Computed values

1. CaB2Te4 (Cccm): hybrid DFT (HSE06) (remark: doubtful) orientationally averaged effective hole mass (harmonic average) 0.406 m0
2. Zr3S2Se2Te2 (P3m1): rVV10 bulk elastic modulus 33 GPa
3. ordered Hf$_{0.5}$Ti$_{0.5}$Ru (P4/mmm), in the HfRu$_2$In lattice: DFT (LDA) near-Fermi-level density of states (DOS, window half-width ≈ 0.2 eV) 0.267 states/eV per atom, average v$_F$ 6.373 10⁵ m/s
4. yttrium fluorosulfide (Pnma), ε$_{biax}$ = -2% in the (001) plane: DFT (r2SCAN) longest S–neighbour distance in the first coordination sphere 3.053 angstrom, ε$_⊥$ (normal to the (001) plane) 0.836 %
5. YNiRh (P$\bar{6}$m2): DFT (PBEsol) C$_{33}$ 135.5 GPa, C$_{44}$ 43.91 GPa, Poisson's ratio (Voigt–Reuss–Hill average) 0.338, isotropic aggregate V$_P$ 4.878 km s⁻¹, transverse acoustic velocity v$_T$ in polycrystalline form 2.416 km s⁻¹, Debye characteristic temperature from elastic data 309.7 K
6. KLaSi2O6 (Fm-3m): LC-ωPBE calculated E$_g$^dir 10.79 eV, modulus of rigidity (Hill average) 166.1 GPa, E$_{VRH}$ 408.8 GPa, Poisson's ratio (Voigt–Reuss–Hill average) 0.230, isotropic aggregate V$_P$ 9.149 km s⁻¹, transverse acoustic velocity v$_T$ in polycrystalline form 5.416 km s⁻¹
7. CuCdAlS$_3$ (Cm): SOGGA average volume per atom 19.9 Å3/atom
8. Ca$_2$Pd$_2$Li (Immm): MACE-MPA-0 (machine-learned potential) average volume per atom 22.1 Å3/atom